Calculated properties

crystal, symmetry, case, method, remark, result
ordered Hf0.5Zr0.5O2, "Pc, #7", "Fe incorporated on the Hf sublattice (Fe_Hf), polar orthorhombic phase, Hf and Zr in alternate (001) planes, charge +2, spin 2, about C1 symmetry, nucleus: O with 1 Fe at 1.87 Å, 1 Hf at 2.14 Å and 2 Zr at 2.16 to 2.35 Å, 1.87 Å from the atom with the most spin", HSE, "a lower, rearranged state exists; the ground state is unsure", ¹⁷O Fermi contact term -0.24 MHz; ¹⁷O anisotropic hfi parameter (A∥ − a)/2 3.77 MHz; e²qQ/h for ¹⁷O -5.27 MHz; η 0.30; atomic spin population (Voronoi partitioning) -0.060 electrons; site-projected net spin of s character (PAW sphere) -0.001 electrons
aluminum antimonide, -, interstitial Ru atom (Ru_i), r²SCAN+rVV10, -, nearest-neighbor Ru-Al distance (charge state -2) 2.40 angstrom
the reaction OH* → H* + O* on Si-terminated tetragonal MoSi2(112) precovered with 12.1 O per nm², -, 1.24 nm² cell, RPBE//rev-vdW-DF2, "the surface itself rearranges; the layer rearranges into a higher form than its reference, and a lower one may exist; the layer has a lower arrangement that the search missed; the barrier may be too high, as the path starts above the reactants' lowest state; may include a further rebuilding of the surface", "E_TS − E_IS, with the adsorbed reactant as initial state 2.01 eV; activation energy of the reverse reaction from the separately adsorbed products 1.25 eV"
α-quartz SiO2(0001) with 9.7 geminal silanols per nm², -, "etch step (*O)2SiF2 + CH3F(g) → (*O)SiF3 + *OCH3 (CH3F breaking the Si-O back bond), 1.44 nm² cell", r²SCAN+rVV10, -, vacuum-referenced highest occupied eigenvalue of the slab prior to the step -8.17 eV; vacuum-aligned LUMO level of the starting slab -1.95 eV; change in outward dipole moment per cell from the initial surface to the adsorbed products -0.10 e Å
Ru2Al3, "I4/mmm, #139", W incorporated on the Ru sublattice (W_Ru), GGA-PBEsol, not checked against measurements, "formation energy above that of the most favorable W site, at the Ru-rich extreme where the formation energy of a native defect falls to zero 3.77 eV; formation energy above that of the most favorable W site, at the Al-rich extreme where the formation energy of a native defect falls to zero 0.13 eV; E_f − E_f,min for W sites at mid-range chemical potentials 1.95 eV"
Me-amd adlayer on Ru(10-11), -, "1.59 nm² cell, Me-amd: N,N'-dimethylacetamidinate", rev-vdW-DF2, "a forced packing, past saturation", work function at a coverage of 4.4 per nm² 2.52 eV; average QTAIM (Bader) charge per adsorbate at 4.4 nm⁻² -0.49 e
initially bare amorphous InGaZnO4 slab with 1.7 O/nm² removed and 2 Cl added in place of each, -, in-plane supercell area: 1.16 nm2, r²SCAN+rVV10, from a provisional projection; one patch of a glass that a learned potential made, "baseline mean ICOHP per surviving Zn–O back bond, prior to modification, surface Zn that goes on to bond 1 added Cl -1.87 eV; mean ICOHP per intact Zn–O back bond in the modified surface, surface Zn carrying 1 added Cl -1.83 eV"
HNMe2 adsorbed on bare RuAl(110), -, "intact molecule, surface coverage 1.00 nm^-2", r²SCAN+rVV10, -, shortest N(adsorbate)-Ru(surface) bond length 2.25 angstrom; largest change in d(C–N) from the free to the adsorbed molecule 0.023 angstrom
"near-interface Si dangling-bond defect (two Ge neighbors, one Si neighbor) in HfO2/SiO2/strained Si0.75Ge0.25(001) (lattice-matched in plane to Si)", -, "0.6 Å into the Si0.75Ge0.25 from interface 4, the lower (001) face of Si0.75Ge0.25 against SiO2, total charge 0, reaction: Si• + NH3 → Si-NH2 + H", HISS + transition-state theory with a kT/h prefactor, "one path at one site in one model; the bonds that change differ from those named; the released atom ends up bonded, not free; not checked against measurements", "log10 of the zero-point-energy-corrected forward reaction frequency in Hz (s⁻¹) at 125 °C -2.7; log10 of the zero-point-energy-corrected forward reaction frequency in Hz (s⁻¹) at 400 °C 3.9; log10 of the backward rate constant in s⁻¹, including ZPE correction, at 125 °C 6.5; log10 of the backward rate constant in s⁻¹, including ZPE correction, at 400 °C 9.3"
"HfCl4 on the unhydroxylated, clean rutile SnO2(110) slab", -, "coverage 0.78 per nm², reacted: split into HfCl3 (on O and Sn) and Cl (on Sn), 1 Hf-Cl bond opened", HSE06-D3//r²SCAN+rVV10, not checked against measurements; depends on the slab's thickness; other products may be lower, "reaction energy for chemisorption from the gas, with reaction at the surface (negative = exothermic) -4.44 eV"
Me-amd adlayer on Cu(111), -, "0.9 nm² cell, Me-amd: N,N'-dimethylacetamidinate", rev-vdW-DF2, -, work function at a coverage of 1.1 per nm² 3.84 eV; average QTAIM (Bader) charge per adsorbate at 1.1 nm⁻² -0.45 e; work function at a coverage of 2.2 per nm² 3.26 eV; average QTAIM (Bader) charge per adsorbate at 2.2 nm⁻² -0.50 e; work function at a coverage of 3.3 per nm² 2.85 eV; average QTAIM (Bader) charge per adsorbate at 3.3 nm⁻² -0.52 e
molybdenum, -, "(001) surface orientation, in-plane transport direction orthogonal to [100], no grain boundaries, purely diffuse surface scattering", r²SCAN + a Boltzmann size-effect model, -, thin-film resistivity at 295 K and 5 nm thickness 12.2 μΩ-cm; thin-film resistivity at 295 K and 10 nm thickness 8.94 μΩ-cm; thin-film resistivity at 295 K and 20 nm thickness 7.09 μΩ-cm
4H-silicon carbide, "P63mc, #186", "Zr incorporated on the C sublattice (Zr_C), 4H phase, Zr displaced from the quasi-cubic C site on relaxation, +1 charge state with 1 unpaired spin, 1×10²⁰ defects per cm³, without phonon-electron scattering", r²SCAN + T-matrix and Boltzmann transport, this method missed its lab check on dopants that give free carriers; the defect's scattering is probably a little low; leaves out scattering by the defect's spin or reorientation, average inverse phonon lifetime due to defects at 2 THz 1.1 ns⁻¹; average inverse phonon lifetime due to defects at 3 THz 9.0 ns⁻¹; average inverse phonon lifetime due to defects at 4 THz 120 ns⁻¹; average inverse phonon lifetime due to defects at 6 THz 210 ns⁻¹; average inverse phonon lifetime due to defects at 8 THz 230 ns⁻¹; average inverse phonon lifetime due to defects at 12 THz 250 ns⁻¹
Ba-doped SrTiO3 perovskite (3 Ba replacing Sr per 4 f.u.), -, "lowest arrangement found, (110) film at -2% biaxial strain, space group Pmm2, pseudocubic axes a ≤ b", r²SCAN+rVV10, "not checked against measurements; for one orientation of the dopants; the cell is polar, so this may be a frozen ferroelectric's response; omits the quantum motion that keeps real SrTiO3 non-polar; includes local shifts around the defects", formal-charge ionic polarization 19.1 μC/cm2
isolated neutral Ni–Pt atom pair, -, "lowest-energy state found, separate α and β spatial orbitals", scalar-relativistic r²SCAN, -, net unpaired electron count at an internuclear distance of 0.8 Å 0.00; net unpaired electron count at an internuclear distance of 0.9 Å 0.00; net unpaired electron count at an internuclear distance of 1 Å 0.00; net unpaired electron count at an internuclear distance of 1.1 Å 2; net unpaired electron count at an internuclear distance of 1.2 Å 2; net unpaired electron count at an internuclear distance of 1.3 Å 2
bare TiN(100), -, "reaction TiCl4 → TiCl3* + Cl* at a full inhibitor layer of acetylacetone (enol) (bound by Hacac → C5H7O2* + ½ H2; 3.4 per nm²), 1.78 nm² cell, gas at 10 Pa", transition-state theory on rev-vdW-DF2//r²SCAN+rVV10, "not checked against measurements; the adsorbed precursor is ionized, so this holds only at about one per cell; with estimated vibrations", "common logarithm of the forward reaction rate coefficient (per second, from the adsorbed state) at 250 °C -4.2"
bare TiN(100) versus amorphous Al2O3 with 7.2 OH per nm², -, "initial uptake of bis(tert-butylimido)bis(dimethylamido)molybdenum after the inhibitor aniline (100 Pa; a full layer wherever it stays), precursor at 10 Pa", transition-state theory on r²SCAN+rVV10 (no better than guessing on published processes), "this method missed its lab check on sticking probabilities; first steps on ideal surfaces, not a film's selectivity; one patch of a glass that a learned potential made; the slab has a lower form; this approach missed its lab check on selectivity; uptake on TiN(100) may be too low", "lg of the uptake rate on TiN(100) relative to that on Al2O3, at 150 °C -68.8"
"HI adsorbate on Al3Ti(110), Al-terminated", -, -, detailed balance with unit sticking on r²SCAN+rVV10//rev-vdW-DF2, "the same calculation in rev-vdW-DF2 missed its lab check on binding energies; some starts fell apart, so it may be short-lived", "desorption rate constant at 200 °C, log10(k/s⁻¹) 11.9; desorption rate constant at 300 °C, log10(k/s⁻¹) 12.2; desorption rate constant at 400 °C, log10(k/s⁻¹) 12.5"
"a-Si2N2O with NH2, OH and NH surface densities of 1.7, 3.4 and 3.4 nm⁻²", -, "reaction O-H* + BCl3 → O-BCl2* + HCl, 1.18 nm² periodic slab model", r²SCAN+rVV10, one patch of a glass that a learned potential made; the slab has a lower form, Bader charge of the reacting O atom at the transition state -1.68 e; Bader charge of the reacting H atom at the transition state 0.51 e; Bader charge of the reacting N atom at the transition state -1.45 e; Bader charge of the reacting B atom at the transition state 2.21 e; Bader charge of the reacting Cl atom at the transition state -0.70 e
dissociative electron attachment to gas-phase TiCl4(AsH3) yielding TiCl3(AsH3)⁻ + Cl, -, -, B2GP-PLYP-D3(BJ)//ωB97X-D3(BJ), not checked against measurements, 0 K thermochemical threshold energy 1.71 eV
beta-silicon nitride, -, "C–C defect pair (C_Si–C_Si), charge +1, spin 1/2, about Cs symmetry, nucleus: C with 3 N at 1.36 to 1.40 Å, part of the defect, 2.67 Å from the atom with the most spin", HSE, -, principal ¹³C hyperfine coupling constant of smallest magnitude -0.49 MHz; middle principal component of the carbon-13 HFC tensor (ordered by magnitude) -0.70 MHz; ¹³C hyperfine principal value A_zz (largest in magnitude) 1.79 MHz; core polarisation term of the ¹³C isotropic HFCC -0.11 MHz
dititanium nitride, "P42/mnm, #136", "nickel impurity atoms dissolved, chemical-potential range limited by precipitation of the pure elements or by vacancies forming spontaneously, without other compounds as competing phases", PBEsol on r²SCAN geometries, the same calculation in r2SCAN missed its lab check, "equilibrium activation energy for diffusion by the Ti vacancy mechanism, relative to its most stable site (Ti-rich limit) 6.51 eV; activation energy for Ti-vacancy-mediated diffusion at equilibrium under N-rich conditions, referenced to the most stable site 3.72 eV"
α-germanium monoselenide, "Pnma, #62", Ru incorporated on the Ge sublattice (Ru_Ge), DD-RSH-CAM, a charge may not be stable; a further charge may be stable, q_min (lowest stable charge state) -2 e
gas-phase dissociation Ir(Me-amd)(C2H4)2 → Ir(Me-amd)(C2H4) + C2H4, -, "Me-amd: N,N'-dimethylacetamidinato", PBE0-D3(BJ)//ωB97X-D3(BJ), not checked against measurements, dissociation energy at 0 K 2.20 eV